DFT results

PET-OMat-S (machine-learned potential) run on Ge₂SiC (P-4m2, no. 115), -1.5% (001) biaxial strain finished: cell volume per atom = 16.5 Å^3/atom
PBEsol run on niobium molybdenum nitride (NbMoN₂) (Pmm2, no. 25), keeping the WMoN₂ lattice finished: dimensionless electron–phonon coupling λel-ph = 0.475, mean free path le of conduction electrons at 300 K = 7.276 nm